Computed values

Crystal; Symmetry; Method; Calculated energy by which the lowest direct gap exceeds the band gap with the DD-RSH-CAM functional [eV]
Ti2SnO6; P42/mnm; DD-RSH-CAM with spin-orbit coupling; 0.00
monoclinic thallium tungstate; C2; DD-RSH-CAM with spin-orbit coupling; 0.28
hexagonal Bi2Si3O9; P63/m; DD-RSH-CAM with spin-orbit coupling; 0.00
wurtzite aluminum nitride; -; DD-RSH-CAM; 0.00
monoclinic In2GeTe6; C2/c; DD-RSH-CAM with spin-orbit coupling; 0.06
olivine-type CaYGaO4; -; DD-RSH-CAM with spin-orbit coupling; 0.00
orthorhombic lithium thioantimonate; Pmn21; DD-RSH-CAM with spin-orbit coupling; 0.04
In2S3; I41md; DD-RSH-CAM with spin-orbit coupling; 0.00
monoclinic SrCa2AlN3; P21/c; DD-RSH-CAM with spin-orbit coupling; 0.24
hawleyite (cadmium sulfide); -; DD-RSH-CAM with spin-orbit coupling; 0.00
orthorhombic Li5AsSe4Br2; Amm2; DD-RSH-CAM with spin-orbit coupling; 0.10
rhombohedral GaGeSe; R-3m; DD-RSH-CAM with spin-orbit coupling; 0.00